Computed values

Formula & Case & Method & Remark & Decimal log of the ratio of uptake rates on TiN(100) and on Si$_3$N$_4$ at 150 °C & Decimal log of the ratio of uptake rates on TiN(100) and on Si$_3$N$_4$ at 250 °C & Decimal log of the ratio of uptake rates on TiN(100) and on Si$_3$N$_4$ at 350 °C \\
\hline
bare TiN(100) versus amorphous Si3N4 with 4.3 NH2 and 4.3 NH per nm² & initial uptake of bis(acetylacetonato)dicarbonylruthenium with no inhibitor, precursor at 10 Pa & transition-state theory on r2SCAN+rVV10 (no better than guessing on published processes) & this method missed its lab check on sticking probabilities; first steps on ideal surfaces, not a film's selectivity; one patch of a glass that a learned potential made; the slab has a lower form; this approach missed its lab check on selectivity; uptake on Si3N4 may be too low; uptake on TiN(100) may be too high & 14.4 & 12.2 & 10.9 \\